Calculated properties

| Formula | Symmetry | System | Functional | Remark | ¹⁷O principal hyperfine coupling constant (smallest in magnitude) [MHz] | ¹⁷O HFC principal value A_ii (second largest in magnitude) [MHz] | Principal component of A(¹⁷O) with the largest absolute value [MHz] | Core spin-polarisation contribution to A_iso(¹⁷O) [MHz] |
|---|---|---|---|---|---|---|---|---|
| low quartz (silica) | - | As(Si)–C(O) complex, charge 0, spin 1/2, about C1 symmetry, nucleus: O with 1 C at 1.35 Å and 1 Si at 1.64 Å, 1.35 Å from the atom with the most spin | HSE06 | - | -6.20 | -7.11 | -66.5 | 14.9 |
| monoclinic hafnia | P2_1/c, #14 | Ti(Hf), charge +1, spin 1/2, about C1 symmetry, nucleus: O with 3 Hf at 2.03 to 2.18 Å, 2.76 Å from the atom with the most spin | HSE06 | - | -0.11 | -0.52 | -21.1 | 5.76 |
| alpha-aluminum oxide | R-3c, #167 | As(Al), charge -3, spin 1/2, about C1 symmetry, nucleus: O with 3 Al at 1.77 to 1.84 Å, 2.35 Å from the atom with the most spin | HSE06 | this charge is never the stable one | -83.4 | -83.6 | -129 | 11.1 |